DFT results

V5Mo2 [C2/m], (100) surface, 13.4 Å film by LDA => WF 4.20 eV
Sc3Ir2Sn(110) surface [P4/mmm], 8.8 Å thick film by r²SCAN+D3(BJ)-ATM => WF 3.89 eV
Ta7V6 [R-3m], (10-11) surface, 4.3 Å film by HSE12 => WF 4.04 eV
MgPt2Zn2Ga2(11-20) surface [R-3m], 10.8 Å thick film by PBEsol => WF 4.58 eV
Pt2Pd3Zn2, (100) surface slab, about 13 Å thick, orientation given in the ordered crystal's axes, with copper in place of the outermost palladium by HSE06 => WF 4.56 eV
Ba4PdAu(001) surface [C2/c], 9.5 Å thick film by optB88-vdW => WF 1.34 eV
Cu6Zn(11-20) surface [R-3], 10.1 Å thick film by HSE06 => WF 4.26 eV
Sc4Ir2Si, (0001) film, about 15 Å thick (on the ordered crystal's own axes), with Y for the outermost Sc by MS-B86bl => WF 2.17 eV
CaIrNiP2(100) surface [I-4m2], 3.9 Å thick film by TM => WF 3.84 eV
Sr4Mg3, (110) surface slab, ~9 Å thick, outermost Mg replaced by Al by r2SCAN => WF 2.56 eV
Ni4AgAl5(110) surface [P4/mmm], 6.1 Å thick film by r2SCAN => WF 4.76 eV
NiAu4Zn3(110) surface [P4/mmm], 11.1 Å thick film by SOGGA => WF 4.88 eV